Simulation summary

| Crystal | Space group | Method | Theoretical electronic band gap [eV] |
|---|---|---|---|
| hexagonal K₆MnTe₄ | P6₃mc, no. 186 | DFT-HSE06 | 2.55 |